First-principles data

## trigonal GeBi₂Sb₂Te₇ (P3̄m1)
DFT (LDA) results
compression modulus: 44 GPa

## Li3NbS4 (P-43m), on the lattice of Li3CrS4
BLYP results
compression modulus: 13 GPa